{"compound": "NbO", "space_group": "Pm-3m, cubic", "system": "neutral vacancy on the O sublattice (V_O), 24-atom cell, O-rich", "method": "MACE-MPA-0 (machine-learned potential)", "formation energy [eV]": 5.85}
{"compound": "Hf2AuAl3", "space_group": "R-3m, rhombohedral", "system": "neutral Al on the Hf site (Al_Hf), 24-atom cell, from the pure elements", "method": "LDA", "formation energy [eV]": 1.51}
{"compound": "ordered PdGe0.5Si0.5", "space_group": "Pmc21, orthorhombic", "method": "PBEsol", "volume [Å³/atom]": 15.2}
{"compound": "chalcopyrite CdSiAs2", "space_group": "I-42d", "method": "AM05", "remark": "doubtful: it includes the strain energy of another functional's geometry", "formation energy [eV/atom]": -0.10, "measured": "formation enthalpy = -74.5 kJ/mol, or -0.193 eV/atom"}
{"compound": "Pt2Al3", "space_group": "P-3m1, trigonal", "method": "PBEsol", "density of states within about 0.4 eV of the Fermi level [states/eV per atom]": 0.189}
{"compound": "YbTe", "space_group": "Fm-3m, cubic", "system": "(001) surface, 15.6 Å film", "method": "HSE03", "remark": "4f levels left out", "computed smallest direct gap [eV]": 2.027}
{"compound": "Mo3ReS5Se3", "space_group": "Pm", "system": "As substituting for Se (site 2 of 3), 1 in 6", "method": "r2SCAN", "remark": "doubtful: it includes the strain energy of another functional's geometry", "substitution energy [eV]": 0.14}
{"compound": "HfFePb", "space_group": "P-62m, hexagonal", "method": "SevenNet-0 (machine-learned potential)", "elastic constant C44 [GPa]": 15.94, "highest zone-centre vibration of the computed cell [cm⁻¹]": 273.5, "Poisson's ratio (Hill average)": 0.382, "longitudinal speed of sound in a polycrystal [km/s]": 3.327, "transverse speed of sound in a polycrystal [km/s]": 1.456, "elastic Debye temperature [K]": 181.8}
{"compound": "scheelite-type CaSeO4", "system": "N atom occupying an O lattice site (N_O), 1 in 16", "method": "HSE06@PBE", "remark": "doubtful", "computed widest gap near the Fermi level [eV]": 2.798}
{"compound": "AgPS3", "space_group": "C2/m, monoclinic", "system": "(110) surface, 5.7 Å film", "method": "HSE06@PBE", "electron affinity [eV]": 3.75}
{"compound": "In3GaSbP3", "space_group": "R3m, rhombohedral", "method": "PBE0", "computed band gap [eV]": 1.53}
{"compound": "MgCd5O6", "space_group": "Cm", "method": "r2SCAN", "remark": "doubtful: it includes the strain energy of another functional's geometry", "formation energy [eV/atom]": -1.46}
{"compound": "fluorite-type CoSi2", "system": "neutral Si on the Co site (Si_Co), 24-atom cell, Co-rich", "method": "MACE-MPA-0 (machine-learned potential)", "formation energy [eV]": 3.65}
{"compound": "V4GaS8", "space_group": "F-43m", "system": "(001) surface, 4.8 Å film", "method": "PBEsol", "ionization energy [eV]": 5.24}
{"compound": "ordered Al0.75Ga0.25P", "space_group": "Cm, monoclinic", "system": "(010) surface, 5.8 Å film", "method": "PBE0@PBE", "computed band gap [eV]": 2.60}
{"compound": "Mg2TiGeO6", "space_group": "R3, rhombohedral", "method": "r2SCAN", "volume [Å³/atom]": 10.0}